Computed values

crystal, symmetry, case, method, remark, result
wurtzite AlN, P63mc, "B on Al's site next to Sc on Al's site, charge 0, C1 symmetry, atom: the defect's B, with 4 N as neighbours", DFT (r2SCAN), -, "single-atom (Einstein) wavenumber (stiffest axis, with all other atoms held) 664 cm-1; single-atom (Einstein) wavenumber (middle axis, with all other atoms held) 612 cm-1; single-atom (Einstein) wavenumber (softest axis, with all other atoms held) 570 cm-1"
HfZrO4, Pc, "Sr on Hf's site next to W on Hf's site, polar orthorhombic phase, Hf and Zr in alternate (001) planes, charge -2, spin 1, about C1 symmetry, nucleus: Sr with 8 O at 2.26 to 3.02 Å, part of the defect, 3.71 Å from the atom with the most spin", hybrid DFT (HSE06), the isotropic part lacks core polarization, principal ⁸⁷Sr hyperfine value (smallest in size) -0.06 MHz; principal ⁸⁷Sr hyperfine value (middle in size) -0.13 MHz; principal ⁸⁷Sr hyperfine value (largest in size) -0.51 MHz
gas-phase dissociative electron attachment e⁻ + YH(NMe2)2 → Y(NMe2)2 + H⁻, -, -, CCSD(T)//ωB97X-D3(BJ), not checked against measurements, thermochemical threshold energy at 0 K 2.32 eV
gaseous GeH2(OMe), -, name: dihydrido(methoxo)germanium, binary-encounter-Bethe (BEB) theory on G0W0 levels//ωB97X-D3(BJ), not checked against measurements, total electron-impact ionization cross section at 70 eV 9.20 Å²; total electron-impact ionization cross section at 100 eV 8.88 Å²; total electron-impact ionization cross section at 200 eV 6.96 Å²; total electron-impact ionization cross section at 500 eV 4.05 Å²; total electron-impact ionization cross section at 1000 eV 2.45 Å²
SiH2Cl2 on unpassivated Si(111) (2×2) with adatoms and rest atoms, -, "coverage 0.65 per nm², reacted: split into SiH2Cl (on Si) and Cl (on Si), 1 Si-Cl bond opened", HSE06-D3//r²SCAN+rVV10, the same calculation in r2SCAN+rVV10 missed its lab check; other products may be lower, reactive adsorption energy from the gas (negative if exothermic) -2.39 eV
reaction ZrF4* → ZrF3* + F* on Si-terminated ZrSi2(021) (axes c < a < b), -, -, rev-vdW-DF2, this method puts whole depositions too far uphill, reaction energy (each species adsorbed separately) -0.19 eV
non-crystalline Ga-Zn oxide of metal composition Ga:Zn = 5:1, -, "Ga atom (with a share of the trapped electrons; neighbours O at 1.89, 1.93 and 2.00 Å; nearest metal Zn at 2.45 Å; 3.59 Å from the defect) at interstitial H (charge -1; as a hydroxyl; nearest metals Ga at 2.3 Å, Ga at 2.6 Å, Ga at 2.7 Å, Zn at 3.0 Å and Ga at 3.2 Å)", LAK ΔSCF on r²SCAN geometries, "not checked against measurements; a learned potential made the glass; metals trap two of the electrons; includes a lasting rearrangement of the glass; without the cell's charged background, about 0.2 eV higher per unit of positive charge", core-level Ga 2p binding-energy shift (relative to its element's mean in the defect-free film) -0.29 eV
TS2 of HO2⁻-mediated oxidation of the Si-Si bond in the SiH(SiH3)2-SiH3 cluster (silicon model) in aqueous solution, -, "no further explicit waters, etchant at 1 mol/L, multistep oxidation; at this point: Si-O forms, Si-Si breaks and O-O breaks", ωB97M-V/SMD//B3LYP-D4, -, Si-Si Wiberg bond order (bond to the leaving group) 0.62; intrinsic atomic orbital charge on the central Si 0.44 e; intrinsic atomic orbital charge on the leaving Si 0.24 e
Al(111) (clean surface), -, "ordered monolayer of the carboxylic acid C7H5F9O2 (R-COOH → RCOO* + ½ H2, R = 1H,1H,2H,2H-perfluorohexyl), grafting density 2.9 molecules/nm², 1 per simulation cell", optB88-vdW on rev-vdW-DF2 geometries, not checked against measurements; a thicker slab binds a little more weakly, "reaction energy per molecule (from the uncoated surface and the gas, negative if favourable) -2.59 eV"
MoP, P-6m2, "free-standing 0.65 nm thick (11-20) film, 4 atomic layers, with 5.6 Cl atoms/nm² adsorbed in an ordered layer on the top face, 300 K, current along [0001]", RPBE on rescaled r²SCAN geometries, not checked against measurements; functionals differ widely on its moments; the adsorbed atoms are so close that they probably repel and overlap, ballistic conductance per width 5.03 G₀/nm; ballistic conductance per cross-sectional area 0.599 ×10¹⁵ S/m²; ratio to the bulk's ballistic conductance per area 0.812; ratio to the bulk's conductivity (at the same constant relaxation time) 0.371; share of the ballistic conductance in the better-conducting spin channel 50 %; ratio to the clean film's ballistic conductance (along the same crystal direction) 0.919
crystalline InAlP2 (P-4m2) with 6.8×10²⁰ cm⁻³ of Mg impurities at 6.25% Al-site occupancy, -, "periodically doped ordered alloy, neutral impurities, r2SCAN cell parameters from before doping, excluding SOC", TASK on r²SCAN geometries, not checked against measurements, "dopant scattering potential for holes (rms matrix element times cell volume, between states 0.55 Å⁻¹ apart and 0.19 eV from the band edge) 39 eV Å³"
gaseous Co(EtCp)2, -, name: bis(ethylcyclopentadienyl)cobalt, G0W0@ωB97X-D3(BJ)//ωB97X-D3(BJ), not checked against measurements, "binding energy of occupied level 7 (counted from the highest, with levels of like energy grouped) 8.4 eV; binding energy of occupied level 8 (counted from the highest, with levels of like energy grouped) 8.5 eV; binding energy of occupied level 9 (counted from the highest, with levels of like energy grouped) 8.7 eV; binding energy of occupied level 10 (counted from the highest, with levels of like energy grouped) 8.7 eV; binding energy of occupied level 11 (counted from the highest, with levels of like energy grouped) 8.9 eV; binding energy of occupied level 12 (counted from the highest, with levels of like energy grouped) 9.2 eV"
commensurately grown Si0.5Ge0.5 on the (001) surface of silicon, -, Si atom (bonded to 2 Si at 2.35 to 2.59 Å and 2 Ge at 2.38 to 2.49 Å; 2.1 Å from the defect's centre; 3.5 Å into the Si0.5Ge0.5 from the interface) at a Ge vacancy (charge -2; 2.1 Å into the Si0.5Ge0.5 from the interface) in a stack, PBEsol ΔSCF on HSE06 geometries, atoms' shifts narrowly missed their lab check; one small model of the interface; the frozen core made Si's shifts 12% too large in test molecules, core-level Si 2p binding-energy shift (relative to the same atom without the defect) -0.59 eV; initial-state part of the Si 2p shift (relative to the same atom without the defect) -0.41 eV; final-state (screening) part of the Si 2p shift (relative to the same atom without the defect) -0.18 eV
the reaction MoO2Cl2* → MoO2Cl* + Cl* on Mo(110) precovered with 14.3 Al per nm², -, 1.12 nm² cell, rev-vdW-DF2, this method missed its lab check on clean surfaces' barriers, "energy of the transition state relative to the gas-phase reactant -3.33 eV; energy of the transition state less that on the clean surface, both relative to the gas 1.16 eV"
TaN, P-6m2, "cleavage through a sheet of interstitial O in the (10-10) plane, WC-type structure, 2.95 O per nm² or 1 per 4 primitive cells of the plane, neutral cell, cut between atomic planes 1.70 Å apart, with N outermost on one side and Ta on the other", DFT (r2SCAN), not checked against measurements; r2SCAN probably overstates the clean faces' magnetism, change in the rigid work of separation per O atom (from the pure crystal's) -2.85 eV; peak traction (in rigid separation) 51.9 GPa; relative change in the peak traction (from the pure crystal's) -17.4 %
atomic Cl adsorbed on Al-terminated D023-ZrAl3(110), -, -, optB88-vdW//rev-vdW-DF2, the same calculation in rev-vdW-DF2 missed its lab check, adsorption energy (negative if bound) -4.09 eV; formation energy (against HCl(g) and H2(g)) -1.89 eV
gas-phase protolysis Ti(N(CH3)2)3Cp + CH3OH → Ti(N(CH3)2)3(CH3O) + CpH, -, -, r²SCAN-D4//ωB97X-D3(BJ), "the same calculation in ωB97M-V missed its lab check on activation energies; part of the path wasn't followed, so the barrier may be higher", "activation enthalpy at 298 K (from separated reactants, singlet path) 39.3 kJ/mol"
"aqueous conversion of [AsO(C6H4O2)]⁻ (trigonal pyramidal, singlet, ligand bound by 2 phenolic O) to [AsO(C6H5O2)(OH)]⁻ (trigonal pyramidal, singlet, ligand bound by 1 phenolic O, protonated at phenolic O)", -, "balanced by liquid water; ligand, in any protonation state: catecholate", r²SCAN-D4/SMD//B3LYP-D4 with no outer waters, not checked against measurements, standard Gibbs energy change at 25 °C 13.5 kJ/mol
the reaction SiCl3F* → SiCl3* + F* on Si/Ti-terminated C54-TiSi2(131) (axes a < b < c), -, -, optB88-vdW//rev-vdW-DF2, not checked against measurements, reaction energy (each species adsorbed separately) -2.03 eV
wurtzite ZnO, P63mc, "Re on Zn's site, charge +3, spin 1, about C3v symmetry", r²SCAN on HSE06 geometries, -, net spin on all the O atoms 0.49 electrons; net spin on all the Re atoms 1.43 electrons; net spin on all the Zn atoms 0.08 electrons
yttrium at the coincidence-lattice interface of copper (111) with the nitrogen-terminated (111) face of TiN, -, "substitutional solute on the Cu sublattice at 0.6 Å from the interfacial plane, 0.66 nm² per solute, 4:3 supercell matching, rotation 30°, in-plane strain in TiN of -2.4% and -2.4%", DFT (r2SCAN), "not checked against measurements; an idealized interface, with no sites tried inside the TiN; may depend strongly on the coverage; the two sides sheared, so it depends on the coverage", segregation energy from a substitutional site in bulk Cu (negative if bound) -2.36 eV
α-Ga2O3, R-3c, S incorporated on the O sublattice (S_O), DD-RSH-CAM, -, "distance from the S atom to its nearest neighbour, O (charge +4) 1.58 Å; displacement of the S atom from the lattice site (charge +4) 1.49 Å"
reaction Rh(CH2CHCH2)* → Rh* + CH2CHCH2* on Al/Rh-terminated RhAl(110) precovered with 3.0 I per nm², -, simulation cell of 1.01 nm² in the surface plane, optB88-vdW//rev-vdW-DF2, the same calculation in rev-vdW-DF2 missed its lab check on clean surfaces' barriers; DFT didn't follow the whole path, "activation barrier from the adsorbed reactant 1.23 eV; reverse activation barrier from the separately adsorbed products 1.02 eV; energy of the transition state less that on the clean surface, both relative to the gas -0.24 eV"
HfO2, P42/nmc, "Ni on Hf's site, with the pure elements as reservoirs", hybrid DFT (HSE06), a hybrid suits this metal reservoir poorly; not checked against measurements, formation energy with Fermi level in mid gap 7.05 eV; most stable charge with Fermi level in mid gap -2 e; formation energy with Fermi level at valence band top (charge +5) 1.87 eV; formation energy with Fermi level at valence band top (charge +4) 3.41 eV; formation energy with Fermi level at valence band top (charge +3) 5.00 eV; formation energy with Fermi level at valence band top (charge -1) 11.53 eV